Within MACE-MPA-0+D3(BJ) (machine-learned potential), Sb2As2Se3Te3 (R3m, #160) is found to have a softest optical mode frequency at q = 0 (negative if unstable) of 22.91 cm^-1.
Within PET-OMat-S (machine-learned potential), LiCuGa2Te4 (I-42m, #121) is found to have a softest optical mode frequency at q = 0 (negative if unstable) of 52.34 cm^-1.
Within PET-OMAD-S (machine-learned potential), ZrTa5C4 (P3m1) is found to have a softest optical mode frequency at q = 0 (negative if unstable) of -45.19 cm^-1.
BeMg3S2Te2 (R3m, #160) was studied in SG4, where its softest optical mode frequency at q = 0 (negative if unstable) equals 27.59 cm^-1.
Mg5ZnSSe5 (R3, #146) was studied in PET-OMAD-S (machine-learned potential), where its softest optical mode frequency at q = 0 (negative if unstable) equals 52.47 cm^-1.
Zr3Co8In (P3m1, #156) (FM state) was studied in DFT-PBEsol, where its softest optical mode frequency at q = 0 (negative if unstable) equals 91.97 cm^-1.
Within MACE-MPA-0 (machine-learned potential), Rh4NiPtZn6 (I4/mmm, #139) is found to have a softest optical mode frequency at q = 0 (negative if unstable) of 69.07 cm^-1.
CBr4N2S3 (Pna21, #33) (2 GPa) was studied in PET-OMAD-S+D3(BJ) (machine-learned potential), where its softest optical mode frequency at q = 0 (negative if unstable) equals 21.37 cm^-1.
Within PET-OMat-S (machine-learned potential), Ti2CoAl5 (C2/m, #12) is found to have a softest optical mode frequency at q = 0 (negative if unstable) of -55.63 cm^-1.
Within PET-OMat-S (machine-learned potential), Mn7Sn (Fm-3m) is found to have a softest optical mode frequency at q = 0 (negative if unstable) of 94.91 cm^-1.
VTaCSe2 (P3m1, #156) was studied in rVV10, where its softest optical mode frequency at q = 0 (negative if unstable) equals 100.0 cm^-1.
Within SevenNet-0 (machine-learned potential), CuY2PSe2 (I-4m2, #119) is found to have a softest optical mode frequency at q = 0 (negative if unstable) of 31.85 cm^-1.
COTe (R3m, #160) was studied in PET-OMat-S+D3(BJ) (machine-learned potential), where its softest optical mode frequency at q = 0 (negative if unstable) equals 109.4 cm^-1.
Within PET-OMat-S (machine-learned potential), MnCo7 (I4/mmm, #139) is found to have a softest optical mode frequency at q = 0 (negative if unstable) of 87.91 cm^-1.
Within MACE-MPA-0+D3(BJ) (machine-learned potential), NaSbO3 (Cmcm) is found to have a softest optical mode frequency at q = 0 (negative if unstable) of -94.58 cm^-1.
Within SevenNet-0 (machine-learned potential), MgHg7S5Se3 (P3m1, #156) is found to have a softest optical mode frequency at q = 0 (negative if unstable) of 12.63 cm^-1.
Within SevenNet-0 (machine-learned potential), PtCoNi (P3m1) is found to have a softest optical mode frequency at q = 0 (negative if unstable) of 11.71 cm^-1.
Within optB86b-vdW, LiVIrAl (F-43m, #216) is found to have a softest optical mode frequency at q = 0 (negative if unstable) of 209.2 cm^-1.
Within DFT-PBEsol, ZrFeNi6 (P4/mmm, #123) is found to have a softest optical mode frequency at q = 0 (negative if unstable) of 142.8 cm^-1.
Rb5RhSeO2 (P4/mmm) was studied in DFT-PBEsol, where its softest optical mode frequency at q = 0 (negative if unstable) equals 29.77 cm^-1.
Within DFT-PBEsol, MgZrTe2 (P63/mmc) is found to have a softest optical mode frequency at q = 0 (negative if unstable) of 54.00 cm^-1.
Within PET-OMat-S (machine-learned potential), TaFeAs (P-62m, #189) is found to have a softest optical mode frequency at q = 0 (negative if unstable) of 58.75 cm^-1.
Within DFT-PBEsol, Cd2Zn2S3Se (P3m1, #156) is found to have a softest optical mode frequency at q = 0 (negative if unstable) of 34.81 cm^-1.
Within MACE-MPA-0 (machine-learned potential), Pt4NiHg (P4/mmm) is found to have a softest optical mode frequency at q = 0 (negative if unstable) of 47.46 cm^-1.
Within MACE-MPA-0 (machine-learned potential), Pd2Ni3In2 (C2/m, #12) is found to have a softest optical mode frequency at q = 0 (negative if unstable) of 68.49 cm^-1.
Within GFN1-xTB (tight binding), Al2PAs (P4/mmm, #123) is found to have a softest optical mode frequency at q = 0 (negative if unstable) of 75.50 cm^-1.
Within SevenNet-l3i5+D3(BJ) (machine-learned potential), Sr3Bi2S4Te2 (R-3m, #166) is found to have a softest optical mode frequency at q = 0 (negative if unstable) of 27.47 cm^-1.
Within PET-OMat-S (machine-learned potential), Pd2CuIn2 (I4/mmm, #139) is found to have a softest optical mode frequency at q = 0 (negative if unstable) of 66.13 cm^-1.
TaRhCu4 (F-43m, #216) was studied in SevenNet-l3i5 (machine-learned potential), where its softest optical mode frequency at q = 0 (negative if unstable) equals 80.19 cm^-1.
Within r2SCAN+D3(BJ), C4H4GaI3N2 (P-1, #2) (2 GPa) is found to have a softest optical mode frequency at q = 0 (negative if unstable) of 26.55 cm^-1.
Within DFT-PBEsol, CsNaPdSe2 (Imm2) is found to have a softest optical mode frequency at q = 0 (negative if unstable) of 34.96 cm^-1.
V3Ag2 (I4/mmm, #139) was studied in PET-OMat-S (machine-learned potential), where its softest optical mode frequency at q = 0 (negative if unstable) equals 85.32 cm^-1.